r2SCAN gives Y4Al3Sn in Pmm2 an EFG V_zz (Sn) of -6.50 ×10²¹ V/m² and an EFG asymmetry (Sn) of 0.00.
r2SCAN predicts that Ca2LaPd2 in P21/m has an EFG V_zz (La) of 13.0 ×10²¹ V/m², an EFG asymmetry (La) of 0.23, a magnitude of C_Q(La) of 64.6 MHz and a highest zero-field quadrupole resonance frequency of the La nuclei of 13.8 MHz.
r2SCAN+U predicts that AgZnFeF6 in P-31c has an EFG V_zz (Fe) of 1.67 ×10²¹ V/m², an EFG asymmetry (Fe) of 0.00, an EFG V_zz (F) of -6.55 ×10²¹ V/m² and an EFG asymmetry (F) of 0.49.
r2SCAN predicts that Sc3RhAl2 in P4/mmm has an EFG V_zz (Rh) of -3.88 ×10²¹ V/m², an EFG asymmetry (Rh) of 0.00, an EFG V_zz (Al) of -0.12 ×10²¹ V/m², an EFG asymmetry (Al) of 0.00, a magnitude of C_Q(Al) of 0.436 MHz and a highest zero-field quadrupole resonance frequency of the Al nuclei of 0.131 MHz.
r2SCAN+rVV10 gives Ca(OH)I·4H2O in P-1 an EFG V_zz (Ca) of 2.64 ×10²¹ V/m², an EFG asymmetry (Ca) of 0.88, a magnitude of C_Q(Ca) of 2.61 MHz, a highest zero-field quadrupole resonance frequency of the Ca nuclei of 0.512 MHz, an EFG V_zz (I) of -8.02 ×10²¹ V/m² and an EFG asymmetry (I) of 0.90.
r2SCAN predicts that monoclinic CuAl(SO4)2 in C2/m has an EFG V_zz (Cu) of -7.64 ×10²¹ V/m², an EFG asymmetry (Cu) of 0.22, a magnitude of C_Q(Cu) of 40.6 MHz, a highest zero-field quadrupole resonance frequency of the Cu nuclei of 20.5 MHz, an EFG V_zz (Al) of 0.44 ×10²¹ V/m² and an EFG asymmetry (Al) of 0.01.
r2SCAN+U+rVV10 gives vacancy-ordered double perovskite Cs2WCl6 an EFG V_zz (Cs) of 1.10 ×10²¹ V/m², an EFG asymmetry (Cs) of 0.00, a magnitude of C_Q(Cs) of 0.091 MHz, a highest zero-field quadrupole resonance frequency of the Cs nuclei of 0.020 MHz, an EFG V_zz (W) of 31.0 ×10²¹ V/m² and an EFG asymmetry (W) of 0.00.
r2SCAN+rVV10 predicts that monoclinic Ba6Bi2PS in P2_1/c has an EFG V_zz (Bi) of -12.1 ×10²¹ V/m², an EFG asymmetry (Bi) of 0.47, a magnitude of C_Q(Bi) of 123 MHz, a highest zero-field quadrupole resonance frequency of the Bi nuclei of 20.2 MHz, an EFG V_zz (P) of -1.39 ×10²¹ V/m² and an EFG asymmetry (P) of 0.91.